According to HSE06 on r2SCAN geometries, MgZnO2 (Pmc21) with Sn on 6.25% of the Zn sites (1.3×10²¹ cm⁻³) (ordered alloy, periodic array of neutral dopants, at the undoped r2SCAN lattice, no spin-orbit coupling) (remark: not checked against measurements) has a calculated mean position of the Sn s gap level above E_VBM of 2.11 eV, a calculated bottom of the Sn s level in the gap, above the valence band edge of 2.09 eV, a calculated upper limit of the Sn s impurity level in the bandgap, referenced to the VBM of 2.13 eV, a fractional occupation of the Sn s level in the band gap of 100 % and a Sn-atom weight of the Sn s gap level of 32 %.